Computed values

ZnBeS2 (Pmc21, No. 26); DFT (r2SCAN); heat of formation: -1.06 eV atom⁻¹